We ran DFT-r2SCAN on Na2LiInBr2Cl4 (space group P1) and found that its volume is 27 Å³/atom.

Measurements on NbTe2 (C2/m) find a band gap of 0 eV (a metal, no gap). When 1T-NbTe2 (space group P-3m1) is calculated with HISS, the calculated band gap is 0.0 eV.

When SrCu2Al (space group P63/mmc) is calculated with DFT-HSE06, the density of states within about 0.2 eV of the Fermi level is 0.369 states/eV per atom.

When Na2AlGaTe4 (space group I-42m) is calculated with DFT-r2SCAN (remark: doubtful), the static dielectric constant is 17.

We ran r²SCAN+D3(BJ)-ATM on LiNbO3-type ZnSnO3 (space group R3c) (remark: without LO-TO splitting) and found that its highest zone-center phonon is 706 cm-1.

When InBP2 (space group R3m) (+2.4% uniaxial strain along [1-100]) is calculated with rMS-RPBEl, the calculated band gap is 0.2 eV.

When Cs2MgI4 (space group I4/mmm) is calculated with EV93, the hole mass (harmonic mean over directions) is 1.037 m_e.

When Pb6S2Se3Te (space group C2/m) is calculated with DFT-PBEsol, the lattice constant a is 18.79 Å, the lattice constant b is 4.313 Å, the lattice constant c is 8.625 Å, the density is 8.164 g/cm³, the mean distance to the nearest neighbour is 2.981 Å and the β of the conventional cell is 103.3 °.

When Y2Co2CSi2 (space group C2/m) (at 1.5 GPa) is calculated with HISS, the volume is 15 Å³/atom.

When double perovskite strontium aluminum niobate is calculated with r²SCAN+D3(BJ)-ATM, the calculated band gap is 3.5 eV.

We ran DFT-r2SCAN on CaLaAuNi (space group Amm2) (on the lattice of CaLaIrNi) and found that its calculated band gap is 0.0 eV.

When rhombohedral antimony is calculated with HSE12s, the density of states within about 0.2 eV of the Fermi level is 0.053 states/eV per atom.